DFT results

We ran HSE06 (partly with r²SCAN force constants) + T-matrix and Boltzmann transport on a C-for-Ga substitution in beta-Ga2O3 (Ga(tet) site, q = +1, relaxed off-site C, N_defect = 1e20 cm^-3, no scattering by free carriers, isotropic average) (remark: the same calculation in r2SCAN missed its lab check on dopants that give free carriers; the defect's scattering is probably a little low) and found that its κ_L at 200 K is 19.7 W/m·K, its κ_L at 400 K is 9.97 W/m·K and its κ_L at 600 K is 6.83 W/m·K.
When a-In-Zn-O (In:Zn = 1:3) containing an H_i defect (153-atom supercell, sample 2, E_F at the CBM, referenced to ½H2) is calculated with HSE06 (relaxed in HSE06) (remark: a learned potential made the glass; not checked against measurements), the lowest defect formation energy over all sites, charge state +1 is -1.41 eV and the minimum E_form over sites (q = -1, non-hydride structures omitted at q = -1) is 1.01 eV.
We ran r²SCAN+rVV10//rev-vdW-DF2 on the reaction AlCpCl* → Al(Cp)* + Cl* on Al/Co-terminated CoAl(110) (remark: the same calculation in rev-vdW-DF2 missed its lab check; the slab's lower magnetic state isn't used) and found that its reaction barrier measured from the adsorbed reactant is 0.91 eV.
When C atoms dispersed at random in the lattice interstices of cubic AlRh in Pm-3m (N_defects/N_sites = 6.1/100) is calculated with DFT (PBEsol) (remark: a cell changed shape, which a film might not allow), the typical d_NN(C–C) is 3.49 Å, the typical nearest-neighbor distance from C to Al is 1.93 Å, the typical nearest-neighbor distance from C to Rh is 2.06 Å, the typical d_NN(Al–Al) is 2.89 Å, the typical nearest-neighbor distance from Al to Rh is 2.55 Å and the typical d_NN(Rh–Rh) is 2.90 Å.